DFT results

Ba6BiPo2I3 (space group C2/m) by r2SCAN+rVV10 => first-neighbor distance r(Ba–Bi) 3.43 angstrom, first-neighbor distance r(Ba–Po) 3.50 angstrom, first-neighbor distance r(Ba–I) 3.58 angstrom
HgK₂GeBr₆ (space group R3) by r2SCAN+rVV10 => first-neighbor distance r(Ge–Br) 2.73 angstrom, first-neighbor distance r(Hg–Br) 2.77 angstrom, first-neighbor distance r(K–Br) 3.26 angstrom